Calculated properties

We ran PET-OMat-S (machine-learned potential) on orthorhombic Ti3RuPt2Fe3Al3 (Imm2) and found that its formation energy is -0.73 eV/atom.

We ran r2SCAN on hexagonal Nb4ZnGeC2 (P-6m2) and found that its cell volume per atom is 14.5 A^3/atom.

When orthorhombic Sn3ZnO4 (Amm2) (-1% (001) biaxial strain) is calculated with r2SCAN+D3(BJ), the calculated band gap E_g is 0.89 eV.

We ran PBEsol on rhombohedral LaNiCu2 (R-3m) (lattice parameters set to SrNiCu2 values) and found that its basal-plane ρλ is 10.70 10⁻¹⁶ Ω m² and its ρ × λ parallel to the c axis is 15.54 10⁻¹⁶ Ω m².

When cubic RbKNaBi (F-43m) is calculated with PBEsol, the cell volume per atom is 35.6 A^3/atom.

When tetragonal Lu2CrO6 (I-42m) (shear strain of +4.5% between the [110] and [001] directions) is calculated with PBEsol (remark: without LO-TO splitting), the top zone-centre optical mode is 967 1/cm.

We ran PBEsol on hexagonal ScHf3Nb2 (P-62m) (lattice parameters set to ScHf3Zr2 values) and found that its density of states within about 0.2 eV of the Fermi energy is 1.296 states/eV per atom, its direction-averaged Drude plasma frequency is 2.483 eV, its intraband plasma frequency ω_p (E ∥ ab) is 2.487 eV, its Drude plasma frequency for light polarized along c is 2.477 eV, its orientationally averaged ρλ figure of merit is 17.32 10⁻¹⁶ Ω m² and its basal-plane ρλ is 17.50 10⁻¹⁶ Ω m².

We ran PBEsol on hexagonal YAgO2 (P6_3/mmc) (at 4 gigapascals) (remark: without LO-TO splitting) and found that its top zone-centre optical mode is 678 1/cm.

When rhombohedral MgZnPt2O6 (R3) is calculated with B3PW91, the calculated band gap E_g is 2.85 eV.

When tetragonal ZrTi2InC (P4/mmm) is calculated with r2SCAN+SOC, the density of states within about 0.2 eV of the Fermi energy is 0.772 states/eV per atom.

We ran r2SCAN on tetragonal Cd2GeSiSb4 (I-4) (at 3 gigapascals) and found that its softest optical mode frequency at q = 0 (negative if unstable) is 30.40 1/cm.

We ran r2SCAN-L on rhombohedral BeZnS2 (R3m) (-0.8% (0001) biaxial strain) and found that its strain energy is 1.466 meV/atom and its direction-averaged in-plane stress σ_ip (positive for tension) is -1.445 GPa.

We ran r2SCAN+SOC on monoclinic Ga2B2N2SbAs (Cm) and found that its density of states within about 0.2 eV of the Fermi energy is 0.064 states/eV per atom.

We ran HISS on rhombohedral Ti3W3Au2 (R32) and found that its calculated band gap E_g is 0.00 eV.

When monoclinic Lu3Cu2AgO6 (C2/m) is calculated with AM05, the electron effective mass m* is 0.60 m0.

We ran PBEsol on orthorhombic LaHfC (Pmmn) and found that its ρ(300 K) is 49.1 μΩ·cm.

When tetragonal YIn3Sc4Te4 (I4mm) is calculated with PET-OMAD-S (machine-learned potential), the formation energy is -0.55 eV/atom.

We ran DSH on hexagonal YTeF (P6_3mc) (lattice parameters set to YSeF values) and found that its calculated band gap E_g is 2.69 eV.

We ran HSE06 on BaSrTe2 (R-3m) (-1.5% uniaxial strain along [11-20]) (remark: without LO-TO splitting) and found that its top zone-centre optical mode is 134 1/cm.

When rhombohedral CaSnO3 (R-3) (+1% (0001) biaxial strain) is calculated with LDA, the strain energy is 2.482 meV/atom and the direction-averaged in-plane stress σ_ip (positive for tension) is 3.012 GPa.

When TaWVC3 (R3) is calculated with r2SCAN+SOC, the formation energy is -0.20 eV/atom.

When hexagonal MgZnSn (P6_3/mmc) is calculated with PBEsol, the cell volume per atom is 20.2 A^3/atom.

We ran PBEsol on orthorhombic La2CdPbO4Br2 (Amm2) and found that its G_VRH is 10.09 GPa, its isotropic Young's modulus in the Voigt–Reuss–Hill (VRH) scheme is 27.08 GPa, its maximum zone-centre vibrational frequency of the computational cell is 548.2 1/cm, its ΔH_mix relative to LaPbO2Br (I4mm) and LaCdO2Br (I4mm) is -2.668 meV/atom, its ν_VRH is 0.342 and its polycrystalline longitudinal sound velocity is 2.558 km/s.

When Bi2ScInO (P4/mmm) is calculated with r2SCAN+rVV10, the cell volume per atom is 23.2 A^3/atom.